r²SCAN+rVV10 predicts that rhombohedral potassium metaniobate has a G of 45 GPa and an elastic modulus of 123 GPa.
r2SCAN predicts that Sc3Ga2Ge3 in I4cm has a G of 41 GPa and an elastic modulus of 106 GPa.
r2SCAN gives Hf2MoIr in Fm-3m a G of 88 GPa and an elastic modulus of 231 GPa.
r2SCAN gives Sr3Cu2Ga3 in C2/m a G of 22 GPa and an elastic modulus of 56 GPa.
r2SCAN predicts that CoGa2Al6 in P-62m has a G of 44 GPa and an elastic modulus of 113 GPa.
PBEsol gives TlPd2Se3 in P-3m1 a G of 19 GPa and an elastic modulus of 49 GPa.
r2SCAN predicts that Y6Mg5Sn in Cmmm has a G of 29 GPa and an elastic modulus of 73 GPa.
r2SCAN gives Ca3Be2Si4 in C2/m a G of 59 GPa and an elastic modulus of 138 GPa.
r2SCAN predicts that Ba4Zr3TiO12 in P4/mmm has a G of 104 GPa and an elastic modulus of 258 GPa.
r2SCAN predicts that KNaSi2O5 in P2_1/c has a G of 28 GPa and an elastic modulus of 69 GPa.
r2SCAN predicts that CeRh6Ge4 in P-6m2 has a G of 82 GPa and an elastic modulus of 214 GPa.
r2SCAN gives La2InSb in Cmcm a G of 27 GPa and an elastic modulus of 68 GPa.
r2SCAN predicts that LuRh7 in Fm-3m has a G of 125 GPa and an elastic modulus of 319 GPa.
r2SCAN gives terbium dodecaboride (TbB12) in Fm-3m a G of 214 GPa and an elastic modulus of 487 GPa.
r²SCAN+U gives II-Ni4Nb2O9 a G of 77 GPa and an elastic modulus of 201 GPa.
r2SCAN gives SrAg4Ga8 in I4/mmm a G of 23 GPa and an elastic modulus of 61 GPa.
r²SCAN+rVV10 gives CaCdSeS in P3m1 a G of 11 GPa and an elastic modulus of 31 GPa.
r2SCAN gives Sr3Al3Ge2SbO14 in P321 a G of 52 GPa and an elastic modulus of 134 GPa.
r2SCAN predicts that BaZrTeO6 in P312 has a G of 37 GPa and an elastic modulus of 99 GPa.
r2SCAN predicts that Nb5ZnSb2 in I4/mcm has a G of 85 GPa and an elastic modulus of 219 GPa.
r²SCAN+rVV10 gives Cu6ZnGe in P4/mmm a G of 48 GPa and an elastic modulus of 131 GPa.
r²SCAN+rVV10 gives Hf4MoN4 in I4/m a G of 159 GPa and an elastic modulus of 397 GPa.
r2SCAN gives Cu2MgGeTe4 in I-42m a G of 22 GPa and an elastic modulus of 57 GPa.
r2SCAN predicts that gamma-Fe2WO6 has a G of 73 GPa and an elastic modulus of 195 GPa.
r2SCAN predicts that Nd4TiSn3O14 in R-3m has a G of 96 GPa and an elastic modulus of 246 GPa.
r2SCAN predicts that Ba2MnO3 in C2/c has a G of 40 GPa and an elastic modulus of 103 GPa.
r2SCAN gives MgTiN2 in Pnma a G of 86 GPa and an elastic modulus of 221 GPa.
r²SCAN+rVV10 predicts that MnGaF5 in C2/c has a G of 32 GPa and an elastic modulus of 85 GPa.
r²SCAN+rVV10 predicts that TiTa6W5 in Immm has a G of 88 GPa and an elastic modulus of 236 GPa.
r2SCAN predicts that aluminium orthovanadate (AlVO4) in P-1 has a G of 60 GPa and an elastic modulus of 155 GPa.
r²SCAN+U gives FeVMoO7 in P-1 a G of 25 GPa and an elastic modulus of 68 GPa.
r2SCAN gives ZrNbGa in I4/mmm a G of 49 GPa and an elastic modulus of 131 GPa.